Simulation summary

crystal	symmetry	system	functional	remark	result
TaMo3Se8	Pmm2	S_Se center (site 3 of 4), substitution level 1/16	rVV10	-	density of states within about 0.4 eV of the Fermi energy 0.340 states/eV per atom
Pt3PdNi7	P1	-	LDA	-	density of states within about 0.4 eV of the Fermi energy 1.597 states/eV per atom; spin polarization near E_F -46.73 %; maximum spin magnetic moment on a single atom 0.675 Bohr magnetons
SrSbO2Cl	Cmcm	-	LDA	-	θ_D from elastic constants 314.8 K
TaSiC2	Cm	Ge_Si center (site 1 of 2), substitution level 1/12	PBEsol	-	substitution energy 1.43 eV
MnIr2Al3	P4/mmm	(101) surface, 11.2 Å film	HSE06	-	density of states within about 0.2 eV of the Fermi energy 0.259 states/eV per atom; spin polarization near E_F -20.76 %; maximum spin magnetic moment on a single atom 4.141 Bohr magnetons
NdCoAsO	P4/nmm	(101) surface, 3.5 Å film	PBEsol+SOC	-	density of states within about 0.2 eV of the Fermi energy 1.316 states/eV per atom; maximum spin magnetic moment on a single atom 2.927 Bohr magnetons; largest magnitude of the atomic orbital moment μ_L 1.797 Bohr magnetons
Hf8C3N2	C2/m	neutral Hf vacancy (next to 2 C and 1 N), 26-atom cell, from the pure elements	SCAN+rVV10	doubtful: it includes the strain energy of another functional's geometry	E_f 3.93 eV
Ta3Mo4Cr(110)	P4/mmm	film thickness 11.1 Å	HSEsol	-	computed band gap 0.00 eV
YScHf2P4	P2/m	-	SCAN+rVV10	-	density of states within about 0.4 eV of the Fermi energy 0.323 states/eV per atom
BaMg2AgSi(100)	I4mm	film thickness 4.5 Å	PET-OMat-S (machine-learned potential)	-	E_surf 0.63 J/m^2
SrBi2O6	P-31m	Hf substituting for Bi, 1 in 6	r²SCAN	-	total spin magnetic moment of the cell 1 Bohr magnetons; maximum spin magnetic moment on a single atom 0.127 Bohr magnetons
Ba2MgSO6	Fm-3m	(110) surface, 8.2 Å film	optB88-vdW	-	E_vac − E_VBM 4.77 eV
Ba2ZrGeO6	Fm-3m	neutral Ge vacancy, 40-atom cell	r²SCAN	doubtful: the moment doesn't fit the electron count, so bands are partly filled on this k-mesh	total spin magnetic moment of the cell 3.333 Bohr magnetons; maximum spin magnetic moment on a single atom 0.477 Bohr magnetons
PuAl2	Fd-3m	La substituting for Pu, 1 in 16	PBEsol+D3(BJ)-ATM	-	substitution energy -0.10 eV
TiNb7	I4/mmm	W_Nb center (site 1 of 3), substitution level 1/28	HSE06	-	density of states within about 0.4 eV of the Fermi energy 1.208 states/eV per atom
La2Rh4GaSn3	C222	-	HSE06	-	density of states within about 0.4 eV of the Fermi energy 0.540 states/eV per atom
ScZn2Ge	P4/mmm	neutral H_i center, calculated in a cell of 32 atoms	optPBE-vdW	-	density of states within about 0.4 eV of the Fermi energy 0.309 states/eV per atom
SbBO3	P-1	sheet, thickness of 2 layers	LDA	-	computed band gap 3.03 eV
Ag3In4Sn	P3m1	Ga_In center (next to 3 Ag and 9 In), substitution level 1/16	MACE-MPA-0 (machine-learned potential)	-	substitution energy 0.02 eV
La2Pd2In	P4/mbm	Pt substituting for Pd, 1 in 12	HSE06	-	substitution energy -0.54 eV
In2GaN3	R3	neutral Ga vacancy (site 1 of 2), 24-atom cell	DSH	-	computed largest energy gap near the Fermi level 0.903 eV; computed E_gap (HOMO-LUMO) 0.903 eV; total spin magnetic moment of the cell 3 Bohr magnetons; maximum spin magnetic moment on a single atom 0.751 Bohr magnetons
InGa2AlAs4	Pmm2	neutral Al_In center, pure-element reservoirs, 32-atom supercell	LDA	doubtful: it includes the strain energy of another functional's geometry	E_f -0.53 eV
TiCo6Sn6(10-11)	P6/mmm	film thickness 8.0 Å	PBEsol	doubtful	⟨d_NN⟩ 2.524 angstrom; geometric slab thickness excluding atomic radii 6.955 angstrom; minimum atomic pair distance r_min 2.274 angstrom
GaAlB2P4(010)	Cm	film thickness 3.5 Å	HSE06	-	E_vac − E_VBM 6.21 eV